First-principles data

tetragonal Ca4 Pb3 Tl1 in I4/mmm, #139 was studied in r²SCAN, for the best-conducting or the mean polarisation, where its lowest plasmon energy for the electric field along the most conductive direction or averaged over directions equals 10.98 eV.

rhombohedral P3 Se10 Tb12 in R3̄m, #166 was studied in r²SCAN (remark: 4f levels left out), where its calculated band-gap energy equals 0.00 eV.

a trigonal Ga1 Mg1 Rh1(011̄2) slab in P3̄m1, #164 was studied in r²SCAN, where its electron work function equals 4.16 eV.

Within HSE06, trigonal Ba1 Mg2 P2 in P3̄m1, #164 is found to have a ΔEf of -1.07 eV atom⁻¹.